First-principles data

bare Co(0001), ordered monolayer of the phosphonic acid C12H27O3P (R-PO(OH)2 → RPO3H* + ½ H2, R = dodecyl), 4.76 molecules per nm², 1 per cell
functional: rev-vdW-DF2
remark: not checked against measurements; uncertain by about 0.2 μB
FM slab spin moment difference, coated minus uncoated: 0.0 μB per molecule